{"formula": "gas-phase reaction Al(MeCp)Cl2 → Al(MeCp)Cl + Cl", "xc": "RPBE//PBE0-D3(BJ)", "remark": "not checked against measurements", "ΔHr(T = 298 K) [kJ mol⁻¹]": 424.8}
{"formula": "Hf2 Ni2 Sn1", "sg": "P4/mbm, #127", "xc": "LAK", "remark": "not checked against measurements; the lattice has imaginary phonons at 295 K in one or more functionals", "specific Sharvin conductance, (001) plane [×10¹⁵ S/m²]": 0.698, "specific Sharvin conductance, (100) plane [×10¹⁵ S/m²]": 0.240, "specific Sharvin conductance, (110) plane [×10¹⁵ S/m²]": 0.232, "specific Sharvin conductance, (101) plane [×10¹⁵ S/m²]": 0.644, "specific Sharvin conductance, (111) plane [×10¹⁵ S/m²]": 0.602, "ballistic conductance per area, mean over all planes [×10¹⁵ S/m²]": 0.432}
{"formula": "reaction Al(hfac)(CH3)2* → Al(hfac)(CH3)* + CH3* on Rh(111)", "case": "hfac: hexafluoroacetylacetonate", "xc": "RPBE//rev-vdW-DF2", "remark": "a bond is so stretched that an adsorbate may be little more than its pieces; the barrier may be far too high, as the path may not begin at the reactant's lowest pose; the path may not begin at the reactant's pose; the reactant is unbound in this method, so this means little", "energy barrier for the surface reaction from the adsorbed initial state [eV]": 0.29}
{"formula": "hydroxylated monoclinic HfO2(-111), with 2.3 terminal OH and 2.3 bridging OH per nm²", "case": "O atom (in C2F3O2; bonded to C, and to Hf of the surface; one of 2 alike) of reacted CF3COOH (split into C2F3O2 (on Hf) and H (on O)), coverage 0.76 per nm²", "xc": "PBEsol ΔSCF on r2SCAN+rVV10 geometries", "remark": "its lab check passed, but had no case like this; other products may be lower", "O 1s XPS peak position on a binding-energy scale zeroed at the adsorbate-free surface's vacuum level and calibrated with one measured line [eV]": 537.66, "XPS chemical shift of O 1s from the substrate component [eV]": 2.31}
{"formula": "hexagonal gallium mononitride", "case": "silicon substituting for nitrogen (Si_{N}), charge 0, spin 1/2, about C1 symmetry, nucleus: Ga with 3 N at 1.93 to 1.96 Å and 1 Si at 2.23 Å, 2.23 Å from the atom with the most spin", "xc": "r2SCAN on HSE06 geometries", "nuclear quadrupole coupling constant (NQCC) of gallium-69 [MHz]": 12.4, "N↑ − N↓ in the atom's Voronoi cell [electrons]": 0.036}
{"formula": "elemental silicon-I", "case": "arsenic–silicon complex (As_{Si}–Siᵢ), charge +1, atom: As with 5 Si at 2.36 to 3.00 Å, part of the defect", "xc": "r2SCAN ΔSCF", "remark": "such values missed their lab check; one k-point can split like atoms by about 0.3 eV", "As 3d BE shift referenced to the arsenic-on-silicon defect with charge +1 [eV]": -0.61, "As 3d BE shift due to initial-state effects, relative to the As-on-Si defect at q = +1 [eV]": -0.41, "final-state relaxation contribution to the As 3d BE shift (reference: As on the Si sublattice at charge +1) [eV]": -0.20}
{"formula": "hydrolytic cleavage of the silicon–oxygen bond of the SiO₂ model compound Si(OSiH₃)F₂-OSiH₃ facilitated by aqueous H₃PO₄", "case": "3 further explicit waters, etchant at 1 mol/L, associative path", "xc": "ωB97M-V/C-PCM//B3LYP-D4", "remark": "this method missed its lab check; the change with temperature is unreliable", "log10 of the pseudo-first-order Eyring rate constant per bond in s⁻¹ at 80 °C and 1 mol/L etchant": 1.6, "log10 of the pseudo-first-order Eyring rate constant per bond in s⁻¹ at 160 °C and 1 mol/L etchant": 1.6}
{"formula": "perovskite SrHfO3 with 1 Ta for Hf and 1 N for O in 8 formula units", "case": "lowest arrangement found, stress-free, space group P1, pseudocubic axes a ≤ b ≤ c, single domain at 0 K and fixed strain", "xc": "r2SCAN+rVV10 with PBEsol's Born charges and ε∞", "remark": "this method missed its lab check; the cell is polar, so this may be a frozen ferroelectric's response", "min. principal dielectric constant (static)": 27.3, "intermediate principal component of the diagonalized static dielectric tensor": 30.5, "largest principal static dielectric constant": 34.5}